PET-MAD-S 1.6 (machine-learned potential) predicts that Y3GeC (space group Pm-3m) has a shear modulus (VRH average) of 58.96 GPa, an E_Hill of 143.8 GPa, an elastic stiffness c11 of 183.5 GPa, an elastic stiffness c12 of 36.39 GPa, an elastic stiffness c44 of 50.84 GPa and a ν_H of 0.219. MACE-MPA-0 (machine-learned potential) gives CrW5Os2S8 (space group P1) a shear modulus (VRH average) of 48.12 GPa, an E_Hill of 130.1 GPa, a highest Γ-point phonon frequency of the simulation cell of 386.1 cm^-1, a ν_H of 0.352, a longitudinal wave velocity of the polycrystalline aggregate of 4.429 km/s and a speed of sound (shear waves, polycrystal) of 2.118 km/s. MACE-MPA-0 (machine-learned potential) predicts that Pd5Ag (space group C2/m) has a shear modulus (VRH average) of 44.22 GPa, an E_Hill of 119.2 GPa, a ν_H of 0.348, a longitudinal wave velocity of the polycrystalline aggregate of 4.129 km/s, a speed of sound (shear waves, polycrystal) of 1.993 km/s and a θ_D from elastic constants of 265.2 K. SevenNet-l3i5 (machine-learned potential) gives Hf2TiGe2 (space group P4/mbm) a shear modulus (VRH average) of 51.90 GPa, an E_Hill of 137.7 GPa, an elastic stiffness c11 of 194.6 GPa, an elastic stiffness c12 of 103.0 GPa, an elastic stiffness c13 of 102.4 GPa and an elastic stiffness c33 of 186.5 GPa. MACE-MPA-0 (machine-learned potential) predicts that Hf4ON4 (space group I4/m) has a shear modulus (VRH average) of 109.4 GPa, an E_Hill of 277.7 GPa, an elastic stiffness c11 of 302.9 GPa, an elastic stiffness c12 of 168.5 GPa, an elastic stiffness c13 of 114.2 GPa and an elastic stiffness c33 of 407.8 GPa. SevenNet-l3i5 (machine-learned potential) gives HfTi3CrN4 (space group Cm) a shear modulus (VRH average) of 105.7 GPa, an E_Hill of 272.1 GPa, a highest Γ-point phonon frequency of the simulation cell of 623.0 cm^-1, a Ti4CrN4–Hf4CrN4 mixing energy (I4/m endmembers as reference) of 18.12 meV per atom, a ν_H of 0.287 and a longitudinal wave velocity of the polycrystalline aggregate of 6.947 km/s. SevenNet-0 (machine-learned potential) predicts that Ir2Ni8Zn (space group C2/m) has a shear modulus (VRH average) of 61.86 GPa, an E_Hill of 170.3 GPa, a ν_H of 0.377, a longitudinal wave velocity of the polycrystalline aggregate of 5.144 km/s, a speed of sound (shear waves, polycrystal) of 2.288 km/s and a θ_D from elastic constants of 338.1 K. MACE-MPA-0 (machine-learned potential) gives ZnTa2N4 (space group Fd-3m) a shear modulus (VRH average) of 94.12 GPa, an E_Hill of 241.3 GPa, an elastic stiffness c11 of 269.5 GPa, an elastic stiffness c12 of 141.7 GPa, an elastic stiffness c44 of 122.1 GPa and a ν_H of 0.282.